DFT (PBE) predicts that Al1 In1 N5 Sc3 (space group C2/m, #12) has an E$_{f}$ of -1.25 eV per atom.

DFT (PBE) predicts that S1 Se1 Sn2 (space group R$\bar{3}$m, #166) has an E$_{f}$ of -0.41 eV per atom.

PET-OMAD-S (machine-learned potential) gives Nb1 P2 Ta1 (space group Pmm2, #25) an E$_{f}$ of -1.06 eV per atom.

DFT (PBEsol) predicts that germanium nitride (Ge$_{3}$N$_{4}$) (space group P31c, #159) has an E$_{f}$ of -0.16 eV per atom. Measurements on Ge3N4 (phase not stated) find a formation enthalpy of -68.2 kJ/mol (298 K).

SCAN gives As1 Ga1 In1 P1 (space group Pmm2, #25) (remark: doubtful: it includes the strain energy of another functional's geometry) an E$_{f}$ of -0.35 eV per atom.

DFT (r2SCAN) predicts that Ba1 C1 Ge1 O1 (space group R3m, #160) (remark: doubtful: it includes the strain energy of another functional's geometry) has an E$_{f}$ of 0.31 eV per atom.

TPSS gives SbB5P6 (space group Amm2) (remark: doubtful: it includes the strain energy of another functional's geometry) an E$_{f}$ of 0.41 eV per atom.

DFT (PBEsol) gives In2GaP3 (space group P3m1) an E$_{f}$ of -0.24 eV per atom.

DFT (LDA) predicts that Al1 C1 Nb1 Si1 (space group P$\bar{3}$m1, #164) has an E$_{f}$ of -0.05 eV per atom.

DFT (PBEsol) predicts that Mg1 S3 (space group P$\bar{4}$2$_{1}$m, #113) has an E$_{f}$ of -0.51 eV per atom.

DFT (LDA) gives Al1 Ga3 N8 Sc4 (space group P3m1, #156) (remark: doubtful: it includes the strain energy of another functional's geometry) an E$_{f}$ of -1.50 eV per atom.

PET-MAD-S 1.6 (machine-learned potential) predicts that In2Te5 (space group I4/m) has an E$_{f}$ of -0.34 eV per atom. Experiment gives In2Te5 (phase not stated) a formation enthalpy of -45.8 kcal/mol (298 K).

DFT (PBE) predicts that Ge5 Pb3 (space group Pm, #6) (remark: doubtful: it includes the strain energy of another functional's geometry) has an E$_{f}$ of 0.20 eV per atom.

DFT (PBEsol) gives Na2 Ni1 O2 (space group P$\bar{3}$m1, #164) an E$_{f}$ of -0.93 eV per atom.

rev-vdW-DF2 predicts that Ge4 S1 Se2 Te1 (space group Pm, #6) has an E$_{f}$ of -0.22 eV per atom.

DFT (PBE) gives diruthenium phosphide (Ru$_{2}$P) (space group Fm$\bar{3}$m, #225) an E$_{f}$ of -0.30 eV per atom.